DFT results

According to DFT-PBEsol, tetragonal AgCd2GaSe4 (I-42m) has a bulk modulus K of 56 GPa. At the DFT-r2SCAN level, a (10-10)-oriented hexagonal Sc3RuRh2Ga3 surface (P-62m) (12.6 Å film) shows a surface energy per unit area of 1.74 J m-2. According to DFT-PBEsol, neutral K_i in monoclinic KHBrI (Pm) (48-atom cell, from the pure elements) has a formation energy of 0.29 eV. According to DFT-PBEsol, neutral Si_W (15-fold site) in monoclinic W9NiSi6 (C2) (32-atom cell, from the pure elements) has a formation energy of 1.09 eV.